CoCuNiSn2 (P3m1); LAK; density of states within about 0.2 eV of the Fermi level: 0.593 states/eV per atom
TiIrGe (P-6m2), +1.5% uniaxial strain along [0001], other dimensions held; WC; density of states within about 0.2 eV of the Fermi level: 0.730 states/eV per atom; mean Fermi velocity: 3.843 10⁵ m/s
Al5N2As3 (Imm2); PBEsol+D3(BJ); density of states within about 0.2 eV of the Fermi level: 0.053 states/eV per atom
Pb7Si (P-43m); MGGAC; density of states within about 0.2 eV of the Fermi level: 0.202 states/eV per atom
EuGe6Pt2Sr (Amm2); r2SCAN; density of states within about 0.2 eV of the Fermi level: 0.406 states/eV per atom; spin polarisation near the Fermi level: 22.43 %; shear modulus (Hill average): 38.50 GPa; Young's modulus (Hill average): 101.3 GPa; largest spin moment on one atom: 6.850 μB; Poisson's ratio (Hill average): 0.316
CdCu2O3SeSi (Cm); PBEsol; density of states within about 0.2 eV of the Fermi level: 0.170 states/eV per atom; shear modulus (Hill average): 28.51 GPa; Young's modulus (Hill average): 78.53 GPa; Poisson's ratio (Hill average): 0.377; longitudinal speed of sound in a polycrystal: 4.922 km/s; transverse speed of sound in a polycrystal: 2.184 km/s
Ta3Ge5As (C2); PBEsol; density of states within about 0.2 eV of the Fermi level: 0.329 states/eV per atom
Ge2LaPtSi (I4mm); MS0; density of states within about 0.2 eV of the Fermi level: 0.256 states/eV per atom
MgSnCu4 (F-43m); PBEsol; density of states within about 0.2 eV of the Fermi level: 0.149 states/eV per atom; Drude plasma energy (mean over directions): 4.336 eV; resistivity times mean free path, ρλ (mean over directions): 22.03 10⁻¹⁶ Ω m²
CNNbZr (R3m); OFR2; density of states within about 0.2 eV of the Fermi level: 0.336 states/eV per atom; mean Fermi velocity: 6.550 10⁵ m/s
F6HgNaRb (P312), on the lattice of CsNaHgF6; HSE06; density of states within about 0.2 eV of the Fermi level: 1.200 states/eV per atom
Li2RhGa (F-43m); optB88-vdW; density of states within about 0.2 eV of the Fermi level: 0.339 states/eV per atom; mean Fermi velocity: 7.559 10⁵ m/s
NbW (Cmmm); MS-B86bl; density of states within about 0.2 eV of the Fermi level: 0.625 states/eV per atom; mean Fermi velocity: 7.506 10⁵ m/s
Ni3Sn (P63/mmc), -2.4% uniaxial strain along [1-100]; r2SCAN+SOC; density of states within about 0.2 eV of the Fermi level: 0.573 states/eV per atom; energy relative to the unstrained cell: 5.364 meV/atom; uniaxial stress, positive in tension: -5.574 GPa
ordered HfGa0.5Al1.5 (R-3m); optB88-vdW; density of states within about 0.2 eV of the Fermi level: 0.350 states/eV per atom
Au4BaPd2 (I4/mmm); HSE12; density of states within about 0.2 eV of the Fermi level: 0.205 states/eV per atom